First-principles data

- NaBi(CO₃)₂ [R32, no. 155]: HSE06 magnetic moment 0.0 μB per atom
- BiFeO3 [Cm]: r2SCAN+U E_form -1.4 eV/atom
- double perovskite NiMn₂ReO₆: r2SCAN+U site magnetic moment (max.) 4.13 μ_B, volume magnetization μ0M 0.00 T, energy of the lowest non-ferromagnetic order relative to the ferromagnetic state -5 meV per magnetic atom
- LuBiF₆ [Pmn2₁, no. 31]: r2SCAN E_form -3.5 eV/atom
- NaLaSe2 [R-3m]: r2SCAN E_form -2.0 eV/atom
- Cu3VSe4 [P-43m]: PBE E_form -0.5 eV/atom
- normal spinel ZnV₂O₄, double counting: following, kelvin: 600: PBEsol+DMFT at 600 K share of the density of states projected onto magnetic ions at the poorer edge of that gap 88 %
- CoSiP [Pmn21]: r2SCAN D_calc 5.07 g/cm3, formation energy with respect to competing phases 156 meV per atom, cohesive energy Ec 4.57 eV/atom, total DOS at the Fermi energy 0.26 per eV per atom
- NbNiB2 [Pnma]: PBE B0 271 GPa
- KAgPdF₆ [I-4, no. 82]: HSE06 calculated min. direct gap 3.48 eV
- LiFe₂F₆ [Cmmm, no. 65]: r2SCAN+U D_calc 3.77 g/cm3, formation energy with respect to competing phases 13 meV per atom
- GaMo₄Te₄Se₄ [F-43m, no. 216]: PBE D_calc 6.80 g/cm3, formation energy with respect to competing phases 15 meV per atom, cohesive energy Ec 4.15 eV/atom, total DOS at the Fermi energy 1.02 per eV per atom
- Rb₂ZrBr₆ [Fm-3m, no. 225]: r2SCAN+rVV10 E_form -1.9 eV/atom
- Hg₁₂Te₇ [Amm2, no. 38]: r2SCAN E_form -0.1 eV/atom
- Li₂BaMg [Fm-3m, no. 225]: r2SCAN calculated band gap 0.0 eV
- NaGdSiS₄ [Pnma, no. 62]: r2SCAN (remark: the magnetic order is undecided) site magnetic moment (max.) 6.96 μ_B, volume magnetization μ0M 0.48 T, energy of the lowest non-ferromagnetic order relative to the ferromagnetic state 0.0 meV per magnetic atom
- ThNF (thorium nitride fluoride) [Pmmn, no. 59]: HSE06 mean atomic volume 16 A^3/atom
- AgSbI4 [P2/m]: HSE06 calculated band gap 1.9 eV
- BaFe₂OSe₂ [Pmmn, no. 59]: r2SCAN D_calc 5.16 g/cm3, formation energy with respect to competing phases 21 meV per atom, cohesive energy Ec 4.61 eV/atom
- K2PdS2 [Immm]: GW (G0W0 from r2SCAN) calculated band gap 2.5 eV
- Sc₂ZrOs₂Cd [P4/mmm, no. 123]: r2SCAN mean atomic volume 19 A^3/atom
- Li₂FeSbO₆ [R3, no. 146], double counting: following, kelvin: 600: PBEsol+DMFT at 600 K share of the density of states projected onto magnetic ions at the poorer edge of that gap 17 %
- GdRh₂Si [R-3m, no. 166]: r2SCAN shear modulus μ 72.9 GPa, Young's modulus of elasticity 190 GPa
- Fe₃NiAs₂ [I-42d, no. 122]: r2SCAN E_form -0.1 eV/atom